Computed values

r2SCAN meta-GGA run on alpha-Si3N4 [P31c], interstitial Au (remark: the spin is unsure; a lower state may be missing) finished: unpaired electron count at charge +1 = 0.0, unpaired electron count at charge 0 = 1, unpaired electron count at charge -1 = 0.0, unpaired electron count at charge -3 = 0.0, unpaired electron count at charge -5 = 0.0, local magnetic moment on the Au atom in charge state 0, within its PAW sphere = 0.36 μ_B
PBE0-D3(BJ)//ωB97X-D3(BJ) run on gas-phase dissociative ionization e⁻ + InMe3(OMe2) → InMe3 + Me2O⁺ + 2 e⁻ (remark: not checked against measurements) finished: thermodynamic threshold energy at 0 K = 10.06 eV
r2SCAN meta-GGA run on α-quartz SiO2 [P3221, trigonal], P–O complex (P_Si–O_i), charge +1, C1 symmetry, atom: the defect's O, with 1 O and 1 P as neighbours finished: single-atom spring constant k_max along the stiffest direction with all other atoms clamped = 41.5 eV/Å², intermediate principal value of the onsite force-constant tensor Φii (all other atoms clamped) = 25.2 eV/Å², on-site IFC (softest axis, other atoms fixed) = 5.97 eV/Å²
ωB97M-V/C-PCM//B3LYP-D4 with no outer waters run on ligand exchange between [VF5(OH)]⁻ and HF yielding [VF6]⁻ and H2O in aqueous solution (remark: not checked against measurements, and ωB97M-V/SMD's mean absolute error on binding constants is 8.1 log units) finished: log K at 25 °C = 3.7
r2SCAN meta-GGA run on AlN [P63mc], ordered alloy with Sc on 1 of 8 Al sites, wurtzite structure, neutral Al7ScN8 cell of symmetry P3m1, in tension along [0001], other stresses relaxed finished: lateral strain normal to both the tensile axis and [2-1-10] at 15% elongation = -2.0 %, lateral strain normal to both the tensile axis and [2-1-10] at 15.6% elongation = -2.0 %, lateral strain normal to both the tensile axis and [2-1-10] at 16% elongation = -2.0 %
r2SCAN-D4//rev-vdW-DF2 run on solid Al(iPr-guan)(NMe2)2, molecular crystal, space group P21/c, 4 formula units per primitive cell (remark: the same calculation in rev-vdW-DF2 missed its lab check on differences between like compounds) finished: electronic sublimation energy (no vibrational corrections) = 101.6 kJ/mol, molar enthalpy of sublimation at T = 298 K, taken as the electronic sublimation energy minus 2RT = 96.6 kJ/mol, D4 dispersion contribution to the static sublimation energy = 65.3 kJ/mol
B2GP-PLYP-D3(BJ)//ωB97X-D3(BJ) run on I atom loss from gaseous SnHI3 to form SnHI2 (remark: not checked against measurements) finished: bond dissociation energy (BDE) at 0 K = 2.51 eV
RPBE//rev-vdW-DF2 run on the reaction CH2C(C)CH* → CH2CC* + CH* on Al-terminated RuAl(100) (remark: not checked against measurements) finished: reaction energy with each species adsorbed separately = 0.10 eV
ωB97X-D3(BJ) run on gaseous furan finished: bond distance d(C–H) = 1.079 Å, shortest bond distance r(C–C) = 1.353 Å, maximum C-C bond length = 1.437 Å, bond distance d(C–O) = 1.359 Å
PBEsol + non-self-consistent spin-orbit coupling on rescaled r2SCAN geometries run on MoSi2 [I4/mmm, tetragonal] finished: DOS_bulk(EF) = 0.0800 states/(eV atom)
optB88-vdW//rev-vdW-DF2 run on reaction Sc(acac)3(g) + 3 [AlCl3]2(g) + 6 H2(g) → Al3Sc(s) + 3 Al(acac)Cl2(g) + 12 HCl(g), acac: acetylacetonate (remark: this method missed its lab check, putting depositions too far uphill) finished: reaction energy without zero-point or thermal corrections = 14.24 eV, reaction Gibbs energy at 200 °C with all gaseous species at partial pressures of 1 bar = 10.62 eV, reaction Gibbs energy at 300 °C with all gaseous species at partial pressures of 1 bar = 9.88 eV, reaction Gibbs energy at 400 °C with all gaseous species at partial pressures of 1 bar = 9.16 eV
RPBE//PBE0-D3(BJ) run on gas-phase reaction CH3CHCCCH2 → CH3CCCCH + H2 (remark: the same calculation in ωB97M-V missed its lab check on main-group barriers) finished: ΔH‡(298 K), single step = 316.9 kJ/mol
scalar-relativistic CCSD(T) run on Si–Xe pair (neutral atoms, isolated), pair energy minus the sum of the isolated-atom energies, lowest state found (remark: not checked against measurements) finished: pair interaction energy at an interatomic distance of 1.6 Å = 17.86 eV, pair interaction energy at an interatomic distance of 1.8 Å = 8.499 eV, pair interaction energy at an interatomic distance of 2 Å = 3.986 eV, pair interaction energy at an interatomic distance of 2.2 Å = 1.824 eV, pair interaction energy at an interatomic distance of 2.4 Å = 0.787 eV, pair interaction energy at an interatomic distance of 2.6 Å = 0.293 eV
optB88-vdW//PBE0-D3(BJ) run on the gas-phase reaction CH3CH(CH3)NCHCH3 → CH3CHCH2 + CH3CHNH (remark: not checked against measurements) finished: enthalpy change for the reaction at 298 K = 87.7 kJ/mol
HISS run on an O vacancy near the interface of amorphous SiO2 on amorphous InGaZnO4 (model 2), 3.0 Å into the amorphous SiO2 from interface 2, at a site bonded to 2 Si, Fermi level at the VBM of amorphous InGaZnO4, against O2 molecules (remark: one site in one model; not checked against measurements) finished: defect formation energy E_f for q = +2 = -0.88 eV, defect formation energy E_f for q = +1 = 3.28 eV
r2SCAN meta-GGA run on intact O2 molecule in the interstitial space of amorphous In–Ga–Zn oxide (In/Ga/Zn = 3/1/2), site beside a cavity, triplet O2 when q = 0, no metal–O bond at either end (remark: a learned potential made the glass; not checked against measurements, and a related check on crystals missed; one site in one model; includes a lasting rearrangement of the glass) finished: effective correlation energy U_eff = -0.18 eV
B2GP-PLYP-D3(BJ)//ωB97X-D3(BJ) run on the gas-phase dissociative ionization e⁻ + MoMeF → MoMe⁺ + F + 2 e⁻ (remark: not checked against measurements) finished: thermodynamic threshold energy at 0 K = 12.42 eV
r2SCAN meta-GGA run on fcc Cu(100) with 10.8 O atoms per nm², deposited at random and annealed, mean of 2 samples, 102 Å² surface cell (remark: some of the deposited atoms didn't stay) finished: average Cu-O bonding distance, added atoms to substrate atoms = 1.95 Å
PBE0-D3(BJ)//ωB97X-D3(BJ) run on the gas-phase dissociative electron attachment e⁻ + P(vinyl)2 → P(vinyl)⁻ (rearranged) + C2H3 (remark: not checked against measurements) finished: thermodynamic threshold energy at 0 K = 2.45 eV
HSE06 hybrid DFT run on HfO2 [Pca21, orthorhombic], H–O complex (H_i–O_i), charge 0, spin 1/2, about C1 symmetry, nucleus: O with 2 O at 2.05 to 2.29 Å and 3 Hf at 2.08 to 2.22 Å, part of the defect and with the most spin (remark: this charge is never the stable one; the electron may be partly the host's own) finished: spin-up minus spin-down p occupation in the atom's PAW sphere = 0.472 electrons
ωB97M-V without VV10//ωB97X-D3(BJ) run on gaseous HfCl3(O2CH), name: trichloro(formato)hafnium (remark: not checked against measurements) finished: mean static electronic polarisability = 14.1 Å³
r2SCAN meta-GGA run on amorphous In-Ga-Zn oxide (In:Ga:Zn = 10:1:1), O atom (bonded to 3 In and 1 Zn; 3.05 Å from the defect) at an O vacancy holding one H (charge +1; as H on metal; the missing O was bonded to 2 In, 1 Ga and 1 Zn; nearest metals In at 2.1 Å, Zn at 2.2 Å, In at 2.2 Å, Ga at 2.4 Å and In at 3.6 Å) (remark: not checked against measurements; a learned potential made the glass; without the cell's charged background, about 0.2 eV higher per unit of positive charge; with the core hole its sign may differ) finished: initial-state O 1s core-level binding energy shift relative to the O average in the defect-free film = 0.29 eV, defect-induced initial-state shift in the O 1s binding energy of the same atom = 0.13 eV
r2SCAN-D4//rev-vdW-DF2 run on solid Zn(phen)(acac)2, molecular crystal, space group Pbcn, 4 formula units per primitive cell (remark: the same calculation in rev-vdW-DF2 missed its lab check on differences between like compounds) finished: electronic sublimation energy (no vibrational corrections) = 186.6 kJ/mol, molar enthalpy of sublimation at T = 298 K, taken as the electronic sublimation energy minus 2RT = 181.7 kJ/mol, D4 dispersion contribution to the static sublimation energy = 101.3 kJ/mol
r2SCAN+rVV10//rev-vdW-DF2 run on MoNCl* → MoN* + Cl* on the Mo/N-terminated β-Mo2N(001) surface (remark: this method puts whole depositions too far uphill) finished: reaction energy with each species adsorbed separately = 0.71 eV
HSE06 on r2SCAN geometries run on non-crystalline InGaZnO4 formed by cooling at 270 kelvin per picosecond, metal with a share of the trapped electrons at interstitial H (charge -1; with two electrons trapped on metals) (remark: such values missed their lab check, which had only other elements; a learned potential made the glass; some sites may ionize in a larger cell; some sites aren't minima in HSE06; some sites include a lasting rearrangement of the glass; most sites are probably less stable than at charge +1) finished: mean abs(C_Q) of ¹¹⁵In over 35 sites where the atom is In = 321 MHz, minimum magnitude of the ¹¹⁵In quadrupolar coupling constant C_Q over 35 In sites = 114 MHz, largest absolute ¹¹⁵In quadrupole coupling constant C_Q among 35 sites where the atom is In = 572 MHz, 1σ dispersion in the magnitude of C_Q (e²qQ/h) for ¹¹⁵In over 35 indium sites = 89 MHz, absolute value of C_Q(¹¹⁵In), averaged over the 15 sites with 3-fold oxygen coordination = 360 MHz, absolute value of C_Q(¹¹⁵In), averaged over the 15 sites with 4-fold oxygen coordination = 295 MHz
ωB97M-V/C-PCM//B3LYP-D4 run on HCl attack on a Ti(OH)2F-OTi(OH)3 cluster representing TiO2 with Ti–O bond rupture in aqueous medium, 1 M pre-complexed etchant, +3 explicit H2O, new metal-ligand bond forms first (remark: this method missed its lab check; the metal has fewer neighbors than in many solids, so may react far more easily than its film; the metal may hold too few waters; ωB97M-V's barriers on metals are below measured ones; forms with a further bridge, which can be much lower, were left out) finished: free energy of activation ΔG_act (25 °C, max. rise from reactants or any prior minimum) = 39.7 kJ/mol, log10(k_Eyring/s⁻¹) per bond at 25 °C with 1 mol/L pre-associated etchant = 5.8
r2SCAN meta-GGA run on In-Ga-Zn oxide (amorphous, 4:1:1 metal atomic ratio), Ga atom (bonded to 5 O; 3.42 Å from the defect) at an O vacancy (charge 0; the missing O was bonded to 3 In and 1 Zn; nearest metals In at 1.7 Å, In at 2.1 Å, Zn at 2.3 Å, In at 2.4 Å and Zn at 3.3 Å) (remark: not checked against measurements; a learned potential made the glass; it may ionize in a larger cell; with the core hole its sign may differ) finished: initial-state Ga 1s core-level binding energy shift relative to the Ga average in the defect-free film = 0.06 eV, defect-induced initial-state shift in the Ga 1s binding energy of the same atom = 0.08 eV
ωB97M-V//ωB97X-D3(BJ) run on gaseous Ru(dmbd)⁻, anion of: (2,3-dimethylbutadiene)ruthenium finished: spin multiplicity of the ground state = 2
r2SCAN+rVV10 run on otherwise hydrogen-covered (110) surface of silicon, reaction Si2H5* + H* → SiH2* + SiH4(g) (elimination from an adsorbed fragment; the group's SiH3 leaves with the other site's H, and its Si atom bonds to that site) at two bonded surface atoms (Si-Si2H5 and Si-H), simulation cell of area 1.25 nm² finished: zero-point correction to the activation barrier = -0.07 eV, zero-point correction to the reaction energy (to the separated products) = -0.05 eV
harmonic transition-state theory on r2SCAN+rVV10//rev-vdW-DF2 run on reaction chd* → cyclo[CH2CHCHCHCHCH]* + H* on Ru(0001) precovered with 1.9 (EtCp) per nm², 1.59 nm² cell, chd: 1,3-cyclohexadiene (remark: the same calculation in rev-vdW-DF2 missed its lab check on clean surfaces' barriers; may be too fast, as any rise to the separated fragments isn't counted) finished: log10 k_fwd (s⁻¹) at 200 °C = 11.0, log10 k_fwd (s⁻¹) at 300 °C = 11.4, log10 k_fwd (s⁻¹) at 400 °C = 11.6
RPBE//r2SCAN+rVV10 run on MgO(100) surface, no adsorbates or surface termination groups, reaction SiMe3(NMe2) → SiMe3* + NMe2* (dissociative adsorption), surface supercell of 1.41 nm² (remark: not checked against measurements) finished: precursor-state adsorption energy before reaction (negative = bound) = 0.57 eV, ΔE_rxn from the separated reactants to the product = 1.97 eV
B3LYP-D4/C-PCM run on third intermediate in the aqueous cleavage of the Si-N bond of Si(NHSiH3)2(OH)-NHSiH3 (a cluster model of silicon nitride) by water (helped by H3PO4), 3 further explicit waters, etchant at 1 mol/L, associative path; at this point: adduct finished: Si(central)–N(leaving) bond length = 1.982 Å